DFT results

| Compound | Space group | Case | Method | Remark | Result |
|---|---|---|---|---|---|
| TiTa<sub>2</sub>V<sub>5</sub>C<sub>4</sub> | P3m1 | - | DFT-PBE | - | electronic DOS in a window of about ±0.4 eV centered on the Fermi energy 0.631 states/eV per atom |
| C14 ScFe<sub>2</sub> | - | - | DFT-PBE | - | electronic DOS in a window of about ±0.4 eV centered on the Fermi energy 0.916 states/eV per atom; spin polarisation near the Fermi level 3.41 %; max. atomic spin moment m<sub>s</sub> 1.690 Bohr magnetons |
| NbMo<sub>3</sub>S<sub>8</sub> | Imm2 | +1% biaxial strain in (001), no Poisson relaxation | PBE+D3(BJ) | doubtful | electronic DOS in a window of about ±0.4 eV centered on the Fermi energy 0.241 states/eV per atom |
| TaSi5C6 | P3m1 | -0.8% biaxial strain in the (11-20) plane | GFN1-xTB (tight binding) | - | electronic DOS in a window of about ±0.4 eV centered on the Fermi energy 0.223 states/eV per atom; strain energy 1.822 meV atom⁻¹; average in-plane stress (tensile positive) -3.215 GPa |
| VNbO<sub>4</sub> | P-42<sub>1</sub>m | -2.4% biaxial strain in (110), no Poisson relaxation | DFT-PBEsol | - | electronic DOS in a window of about ±0.4 eV centered on the Fermi energy 0.369 states/eV per atom; spin polarisation near the Fermi level 57.32 %; max. atomic spin moment m<sub>s</sub> 1.546 Bohr magnetons; strain energy 26.44 meV atom⁻¹; average in-plane stress (tensile positive) -16.85 GPa |
| HfTiRu2O8 | P2/m | +2.4% uniaxial strain along [100] | DFT-PBE | doubtful: the average over energy may be far from the value at the Fermi level itself, and can even change the other way | electronic DOS in a window of about ±0.4 eV centered on the Fermi energy 0.665 states/eV per atom |
| PdGe<sub>2</sub> | Cmce | - | revTPSS | - | electronic DOS in a window of about ±0.4 eV centered on the Fermi energy 0.347 states/eV per atom |
| TaNb<sub>2</sub>N<sub>3</sub> | C2/m | 5 GPa | revPBE | - | electronic DOS in a window of about ±0.4 eV centered on the Fermi energy 0.411 states/eV per atom |
| Pt<sub>2</sub>Ni<sub>6</sub>GeSi<sub>7</sub> | Pm | 15 GPa | RPBE | - | electronic DOS in a window of about ±0.4 eV centered on the Fermi energy 0.271 states/eV per atom |
| TaNbMo<sub>2</sub>S<sub>8</sub> | Pm | -1.2% strain applied along the [010] axis | GFN1-xTB (tight binding) | - | electronic DOS in a window of about ±0.4 eV centered on the Fermi energy 0.566 states/eV per atom; strain energy 0.954 meV atom⁻¹; tension-positive uniaxial stress -1.863 GPa |
| SnCdO<sub>2</sub> | P4mm | - | DFT-r2SCAN | doubtful: the average over energy may be far from the value at the Fermi level itself, and can even change the other way | electronic DOS in a window of about ±0.4 eV centered on the Fermi energy 0.283 states/eV per atom |
| LaIr<sub>3</sub>GeSi | P6/mmm | (0001) in-plane biaxial strain of -3% | DFT-PBE | doubtful | electronic DOS in a window of about ±0.4 eV centered on the Fermi energy 0.319 states/eV per atom |
| Li<sub>2</sub>VSe<sub>2</sub> | I222 | - | DFT-PBEsol | - | electronic DOS in a window of about ±0.4 eV centered on the Fermi energy 0.432 states/eV per atom; spin polarisation near the Fermi level 47.59 %; max. atomic spin moment m<sub>s</sub> 1.983 Bohr magnetons; relative energy vs. the P-4m2 ordering with 67% heteroatomic pairs -35.65 meV atom⁻¹ |
| zeta-FeZn<sub>13</sub> | - | - | WC | - | electronic DOS in a window of about ±0.4 eV centered on the Fermi energy 0.297 states/eV per atom |
| MnGa | Pm-3m | on the lattice of MnNi | DFT-r2SCAN | doubtful | electronic DOS in a window of about ±0.4 eV centered on the Fermi energy 0.971 states/eV per atom |
| PtNi<sub>3</sub>Si<sub>4</sub> | Pm | (001) in-plane biaxial strain of -1.6% | TPSS | - | electronic DOS in a window of about ±0.4 eV centered on the Fermi energy 0.286 states/eV per atom |